Simulation summary

Crystal & Symmetry & System & Method & Remark & Classical capture barrier from the configuration-coordinate curves (electron capture at charge 0) [eV] & Marcus capture barrier (electron capture at charge 0) [eV] \\
\hline
monoclinic HfO$_2$ & #14 & pair made of the oxygen vacancy and an indium-for-hafnium substitution, 3-fold Hf-coordinated O site, mean distance 2.08 Å, total magnetic moment 1 μB for q = 0 and 0 μB for q = -1 & DFT-HSE06 & one charge is never the lowest (negative U); one vibration describes it poorly; such barriers missed their lab check, and real ones can be far lower & 0.28 & 0.15 \\